Simulation summary

## freestanding (101)-oriented rutile SnO₂ (P42/mnm) film 4 cation layers thick, clean slab
r2SCAN on r2SCAN+rVV10 geometries results
remark: not checked against measurements
surface energy σ (mean of both faces): 1.72 J m-2
energy relative to bulk rutile (P42/mnm): 728.5 meV per cation
size of the vacuum-level shift from one face to the other: 0.00 eV

## a-InGaZnO₄ obtained at a quenching rate of 270 K ps⁻¹, O atom (bonded to 2 In, 1 Ga and 1 Zn; to 1 In, 1 Ga and 1 Zn without the defect; 3.55 Å from the defect) at an O vacancy holding one H (charge +1; as H on metal; the missing O was bonded to 2 In and 2 Zn; nearest metals In at 1.9 Å, In at 2.4 Å, Zn at 2.8 Å, Zn at 2.8 Å and Zn at 3.0 Å)
HSE06 on r2SCAN geometries results
remark: such values missed their lab check; a learned potential made the glass
NQCC C_Q for ¹⁷O: 2.11 MHz

## decomposition of N₂* to 2 N* on Si-terminated NiSi₂(111)
harmonic transition-state theory on optB88-vdW//rev-vdW-DF2 results
remark: the same calculation in rev-vdW-DF2 missed its lab check on barriers; the surface itself rearranges; a much lower path may exist
log10(k_1/s⁻¹), forward step, T = 200 °C: -17.8
log10(k_1/s⁻¹), forward step, T = 300 °C: -13.1
log10(k_1/s⁻¹), forward step, T = 400 °C: -9.8
log10(k_rev/s⁻¹) at 300 °C, per site at unit coverages: -1.1
log10 of the probability of reaction per surface impingement from the gas at 300 °C: -25.2

## amorphous In-Ga-Zn oxide (In:Ga:Zn = 2:1:1), In atom (bonded to 6 O at 2.08 to 2.31 Å), defect-free, quenched sample 3
DFT (r2SCAN) results
remark: such values missed their lab check, which had only other elements; a learned potential made the glass
C_Q (e²qQ/h) of ¹¹⁵In: 139 MHz
asymmetry parameter η of the electric field gradient tensor: 0.78

## rutile TiO2 [P42/mnm], Mg on Ti's site, charge -1, spin 1/2, about Cs symmetry, nucleus: Mg with 6 O at 2.03 to 2.08 Å, part of the defect, 2.08 Å from the atom with the most spin
r2SCAN on HSE06 geometries results
remark: this charge is never the stable one; the isotropic part lacks core polarization
isotropic hyperfine constant a(²⁵Mg): 2.17 MHz
dipolar hyperfine constant b(²⁵Mg) with A∥ = a + 2b: -0.22 MHz

## clean Si(001)-2×1, with one Sn atom just under the site, reaction SiH3CH3(g) → SiH2CH3* + H* (dissociative adsorption) at the two atoms of one dimer (bare Si and bare Si), 2.36 nm² cell
transition-state theory on rev-vdW-DF2//r2SCAN+rVV10 results
remark: r2SCAN+rVV10 missed its lab check on barriers
log10 k_ads→TS (k in s⁻¹) at 800 °C: 10.6
log10 k_ads→TS (k in s⁻¹) at 1000 °C: 10.8

## Pca2₁ HfO₂ with 18.8% Ti on the cation sites, σ = 0, Hf₂₆Ti₆O₆₄ SQS (one configuration), monodomain, direction 1 = longest axis, direction 3 = +P defined from the fluorite structure
DFT (PBEsol) results
remark: not checked against measurements
stress-form piezoelectric constant (e31): -3.42 C/m²
stress-form piezoelectric constant (e32): -2.30 C/m²
stress-form piezoelectric constant (e15): -0.79 C/m²
stress-form piezoelectric constant (e24): 0.76 C/m²

## the reaction CH2CHC* → CHCHC* + H* on Ni/Si-terminated NiSi(111)
optB88-vdW//rev-vdW-DF2 results
remark: not checked against measurements
reaction energy with each species adsorbed separately: -0.20 eV

## ordered Sc₀.₁₂₅Al₀.₈₇₅N [Cm], substitutional tantalum on the aluminum site, ordered-alloy cell, site 2a, N coordination number 4, mean interatomic distance to these N atoms 1.91 Å
r2SCAN with HSE06 band edges results
remark: such peaks were too low in GaN
emission peak energy for radiative hole capture in charge state +1: 2.57 eV

## reaction CoCp(CO)2* → Co(CO)2* + (Cp)* on Co/Si-terminated CoSi2(110)
r2SCAN+rVV10//rev-vdW-DF2 results
remark: the same calculation in rev-vdW-DF2 missed its lab check; it probably has a faster way to split
activation energy (E_a) relative to the adsorbed reactant state: 0.30 eV
apparent activation barrier, referenced to the gas-phase reactant: -1.81 eV

## a-HfO₂ with a surface OH coverage of 6.7 per nm², reaction [I]* + Hf(NMe2)4 → NMe2* + [I]Hf(NMe2)3 (Hf(NMe2)4 = tetrakis(dimethylamido)hafnium) at a full inhibitor layer of iodoethane (bound by EtI → C2H5* + I*; 1.7 per nm²), less one molecule per cell,, 1.19 nm² supercell
r2SCAN+rVV10 results
remark: not checked against measurements; in the adsorbed product the ligand only bridges to the surface; one patch of a glass that a learned potential made; other bonds change too
energy change of reaction from isolated reactants to adsorbed products: -1.93 eV

## elementary step cyclo[CH(O)CH₂CH₂CHCHCH₂CH₂CH]* → cyclo[CCH₂CH₂CH(O)CHCH₂CH₂CH]* + H* on the Ru(0001) surface
rev-vdW-DF2 results
remark: not checked against measurements
reaction energy with each species adsorbed separately: -0.46 eV

## the gas-phase ion-pair formation e⁻ + Fe(CO)3(CNMe) → Fe(CO)3⁺ + CNMe⁻ (as loosely held pieces) + e⁻, CNMe: methyl isocyanide
r2SCAN-D4//ωB97X-D3(BJ) results
remark: not checked against measurements; a ground state's spin is unsure
0 K thermochemical threshold energy: 9.77 eV

## clean amorphous Al₂O₃ surface, O atom (bonded to O and Al of the surface) of adsorbed atomic O, surface coverage 0.90 nm⁻²
r2SCAN ΔSCF on r2SCAN+rVV10 geometries results
remark: one small patch, and a learned potential made the glass
initial-state component of the O 1s binding energy shift with respect to the substrate line: 0.38 eV

## H_i in a-In-Ga-O (In:Ga = 1:5), 180-atom supercell, sample 6
hybrid DFT (HSE06) results
remark: a learned potential made the glass; the activation energy is too high, to judge by measurements
percolation threshold energy for long-range hopping above the most stable site, charge state +1: 1.63 eV

## clean copper (111) surface, reaction C5H4N* + H2O → pyridine + OH* at a full inhibitor layer of pyridine (bound by pyridine → C5H4N* + ½ H2; 4.7 per nm²), surface cell area 1.48 nm², p = 10 Pa
transition-state theory on r2SCAN+rVV10 results
remark: this method missed its lab check on layers' densities and losses; a higher saddle may lie on the way
E_a(from adsorbed state, 250 °C) in the Arrhenius rate law: 0.90 eV
log10(ν / s⁻¹) of the reaction out of the adsorbed state at 250 °C: 11.2
common logarithm of the forward reaction rate coefficient (per second, from the adsorbed state) at 250 °C: 2.5
common logarithm of the rate coefficient for the reverse process (per second) at 250 °C: 2.2
log10 of the reaction probability at 250 °C: -9.9

## TiF₄/Al(C₂H₅)₃ thermal ALD process for TiAl on Al-terminated γ-TiAl(110), doses: 10 Pa for 2 s then 100 Pa for 10 s, with 5 s purges
a mean-field microkinetic model on r2SCAN+rVV10//rev-vdW-DF2 (worse than guessing on published processes) results
remark: this model missed its lab check; saturation is unsure, as dense layers rebuild the surface; the slab's lower magnetic state isn't used; no growth of TiAl, with solid TiC favoured; that may be false, as this functional puts deposition too far uphill
net Al atom uptake per ALD cycle at 100 °C: 0.00 atoms/nm²
net Ti atom uptake per ALD cycle at 100 °C: 0.00 atoms/nm²
net Al atom uptake per ALD cycle at 200 °C: 0.053 atoms/nm²
net Ti atom uptake per ALD cycle at 200 °C: 0.053 atoms/nm²

## CdTe [F-43m], coherent twin boundary with (111) as the twin plane, ortho-twin, ε_∥ = −2% (biaxial)
PBEsol on r2SCAN geometries results
fault-induced potential step ΔV (electron potential energy), crossing towards the cation face: -0.001 eV

## GaAs, substitutional potassium on the gallium site
DD-RSH-CAM results
remark: a charge may not be stable
E_ZPL (hole capture, initial charge -2): 0.80 eV

## reaction AlH2(MeCp)* → AlH2* + (MeCp)* on Al/Sc-terminated Al3Sc(111)
rev-vdW-DF2 results
remark: this method puts whole depositions too far uphill
reaction energy with each species adsorbed separately: -0.92 eV

## hexagonal La2O3 [P-3m1], N on O's site, charge 0, spin 1/2, on the O site with 6 La at a mean 2.73 Å, about D3d symmetry, nucleus: La with 6 O at 2.35 to 2.73 Å and 1 N at 2.76 Å, 2.76 Å from the atom with the most spin, mean of 6 alike
r2SCAN on HSE06 geometries results
spin density integrated over the atom's Voronoi cell: 0.006 electrons

## (2×1) phase of H-covered Si(001), band of the Ge-H stretch of GeH bonded to three Si (one mode per cell) at the reacting site before the step BH3(g) + H* → BH2* + H2(g) (at a surface Ge atom next to Si), cell area 2.4 nm²
r2SCAN+rVV10 results
harmonic frequency: 2071 cm^-1
anharmonicity-corrected wavenumber (Morse model): 1991 cm^-1
harmonic wavenumber with deuterium substituted for hydrogen: 1474 cm^-1

## tetragonal P42/nmc HfO₂ with Ti substituting 6.25% of the cations, in-plane lattice fixed to the polar phase's (111) plane at +1% biaxial strain, most stable orientation of this phase, one Hf₃₀Ti₂O₆₄ special quasirandom structure
DFT (r2SCAN) results
remark: the same calculation in r2SCAN+rVV10 missed its lab check; the tetragonal cell is distorted, and is tetragonal only on average
energy referenced to the polar Pca21 film: 50.8 meV per formula unit

## SiClI* → SiI* + Cl* on the Si-terminated tetragonal MoSi₂(112) surface
RPBE//rev-vdW-DF2 results
activation energy (E_a) relative to the adsorbed reactant state: 0.29 eV